DFT-PBEsol predicts that hexagonal Cr1 P1 Ta1 (space group P-62m) has an incompressibility of 265 GPa.

SevenNet-l3i5 (machine-learned potential) gives SrAg2GeS4 (space group Pmn21) a ΔEf of -0.72 eV per atom.

DFT-HSE06 gives hexagonal titanium monoselenide (TiSe) (space group P-6m2) a calculated VBM–CBM gap of 0.00 eV.

TASK predicts that the (0 1 0) face of monoclinic Cd3 Mg1 S1 Se3 (space group Cm) (film 8.5 angstroms in thickness) has a VBM depth below vacuum of 6.32 eV.